When Ti3VO8 (P-4m2) (-0.8% uniaxial strain along [001]) is calculated with DFT-PBE, the lattice constant a is 3.796 Å, the lattice constant c is 9.554 Å, the crystal density is 3.891 g/cm³, the mean NN distance is 1.939 Å, the smallest first-neighbour distance of titanium is 1.942 Å and the longest Ti bond length in the first coordination shell is 2.020 Å.